Simulation summary

Calculations on nitrogen substituting for oxygen in amorphous InGaZnO₄ (at an O site originally bonded to Ga at 1.90 Å, Zn at 2.13 Å, In at 2.18 Å, In at 2.25 Å) with r2SCAN (remark: a learned potential made the glass; not checked against measurements, and a related check on crystals missed; one site in one model) yield a reaction energy for filling the oxygen vacancy with ½N₂ (charge state 0 → -1, Fermi level at the CBM, negative if favorable) of 0.10 eV and a reaction energy for filling the oxygen vacancy with ½N₂ (charge state +2 → -1, Fermi level at the CBM, negative if favorable) of 0.40 eV.